vacancy-compensated Ca-doped Pca2₁ HfO$_2$, Ca on 3.12% of cation sites and vacancies on 1.56% of O sites, zero pressure, single Hf$_{31}$CaO$_{63}$ SQS realization, uniform (no nucleation or domain walls) switching via Pbcm with through-plane O displacement past the cations
functional: r²SCAN+rVV10
remark: this method missed its lab check; real films switch at far lower fields
ideal coercive field from the steepest point of the switching energy profile, forward: 18.4 MV/cm
E$_c$,int from the path's maximum slope, backward direction: 18.3 MV/cm